GaIn3P4 [No. 215] by PW91 (remark: doubtful: it includes the strain energy of another functional's geometry) → mixing enthalpy with respect to F-43m GaP and F-43m InP 16.67 meV/atom
luzonite-type Ga3InP4 by PW91 (remark: doubtful: it includes the strain energy of another functional's geometry) → mixing enthalpy with respect to F-43m GaP and F-43m InP 21.62 meV/atom